At the rSCAN level, MnP-type nickel monosilicide (Pnma) (under biaxial strain of +1.2% in the (001) plane) shows a density of states within about 0.2 eV of the Fermi level of 0.233 states/eV per atom. According to GGA-PBE, CaFe9Si2 (I41/amd) has a lattice constant a of 9.981 Å and a lattice constant c of 6.266 Å. At the GGA-PBE level, Al₂Ru (I4/mmm) (under 15 GPa pressure) shows a volume of 13.0 Å³/atom. At the GGA-PBEsol level, a sheet of InSe (-0.75% biaxial strain in its plane) shows a mean electron effective mass of 0.18 m_e. According to GFN1-xTB (tight binding), NbS₂Se₂W (P6̄m2) has a density of states within about 0.2 eV of the Fermi level of 0.821 states/eV per atom. According to LDA, 1T-hafnium disulfide has a volume of 20.7 Å³/atom. At the GGA-PBE level, AlCoLa₂O₆ (P4/mmm) (under biaxial strain of -1% in the (100) plane) (remark: doubtful: the k-mesh, or the interpolation on it, may be too coarse) shows a spin polarisation near the Fermi level of -24.34 % and a largest spin moment on one atom of 0.186 μB. At the LDA level, Pb2Sc2Se5 (P-3m1) shows a lowest optical phonon at the zone centre (negative if imaginary) of 40.04 cm⁻¹. According to GGA-PBEsol, CdCuMg₂O₄ (Pm) has a formation energy of -1.65 eV/atom. According to LDA, MgSc₇ (P6̄m2) (under biaxial strain of -2.4% in the (0001) plane) has a lattice constant a of 6.255 Å, a lattice constant c of 5.111 Å, a density of 3.250 g/cm³, a mean distance to the nearest neighbour of 3.101 Å, a shortest distance from Mg to its first shell of neighbours of 3.128 Å and a longest distance from Mg to its first shell of neighbours of 3.137 Å. According to GGA-PBE, Li₂PbSn (P4/mmm) (uniaxial [110] strain of -1.5%) has a lattice constant a of 4.937 Å, a lattice constant c of 3.522 Å, a density of 6.575 g/cm³, a mean distance to the nearest neighbour of 3.032 Å, a shortest distance from Pb to its first shell of neighbours of 3.032 Å and a longest distance from Pb to its first shell of neighbours of 3.032 Å. According to PW91, wurtzite indium phosphide (P6₃mc) has an elastic constant C33 of 120.1 GPa, an elastic constant C44 of 26.19 GPa, a Poisson's ratio (Hill average) of 0.281, a Vickers hardness (empirical estimate) of 4.684 GPa, a longitudinal speed of sound in a polycrystal of 4.746 km/s and a transverse speed of sound in a polycrystal of 2.619 km/s. When InP (F-43m) is measured, the microindentation hardness is 4.1 GPa and the longitudinal speed of sound is 5.13 km/s. When InP (zincblende, F-43m) is measured, the Poisson's ratio is 0.369 (300 K, stress and strain within {111} plane; derived from measured elastic constants, ultrasonic wave velocity) and the transverse speed of sound is 3.103 km/s (300 K, one of two shear modes). According to HSE06@PBE, BeO₄Te (I4̄) (shear strain of +3.6% between the [100] and [001] directions) has a calculated smallest direct gap of 4.900 eV. According to GGA-PBE, Mg₂Sb (Fm3̄m) has a volume of 27.8 Å³/atom. At the LDA level, AlN₂Ti (P3m1) shows a net magnetic moment of 0.02 μB/atom. At the GGA-PBEsol level, a sheet of HfTe₅ (hafnium pentatelluride) shows a formation energy of -0.42 eV/atom. At the PET-MAD-S 1.6 (machine-learned potential) level, NbAs (niobium arsenide) (I4₁md) shows a shear modulus (Hill average) of 85.87 GPa, a Young's modulus (Hill average) of 217.4 GPa, an elastic constant C11 of 257.3 GPa, an elastic constant C12 of 134.3 GPa, an elastic constant C13 of 107.5 GPa and an elastic constant C33 of 198.2 GPa. At the r²SCAN level, AsCoPPt (Pmm2) (same cell size and shape as CoNiPAs) shows a density of states within about 0.2 eV of the Fermi level of 0.462 states/eV per atom. At the PET-MAD-S 1.6 (machine-learned potential) level, CuHgNaTe₂ (P4̄m2) shows a volume of 28.5 Å³/atom. At the r²SCAN level, AlAs₂Ga₂Sb (Cm) (+2% biaxial strain in (001), no Poisson relaxation) shows a mean electron effective mass of 0.05 m_e. At the MACE-MPA-0 (machine-learned potential) level, CuMnP (P4/nmm) (remark: without LO-TO splitting) shows a highest zone-center phonon frequency of 351 cm-1. At the GGA-PBEsol level, Co₇Cu (C2/m) (uniaxial [001] strain of +0.5%) shows a net magnetic moment of 1.42 μB/atom. At the rev-vdW-DF2 level, ordered Sn₀.₅Ge₀.₅Se (Pmc2₁) shows a calculated smallest direct gap of 0.875 eV. At the LDA level, CuPt-ordered In₀.₅Ga₀.₅P (R3m) shows a shear modulus (Hill average) of 41.27 GPa, a Young's modulus (Hill average) of 104.7 GPa, an elastic constant C11 of 135.2 GPa, an elastic constant C12 of 46.44 GPa and an elastic constant C13 of 40.94 GPa.